Task: estimate the HSE06 result for V_O near the HfO2/Si(001) interface (2.7 Å into the amorphous HfO2 from interface 1, the upper (001) face of Si against HfO2, at a site bonded to 3 Hf, Fermi level at the VBM of Si, against O2 molecules) (remark: one site in one model; a nearby site is lower; a lower state of another sort isn't counted; not converged with the cell's size; a lower structure may be missing; not checked against measurements).
Answer: formation energy (charge +2) 3.40 eV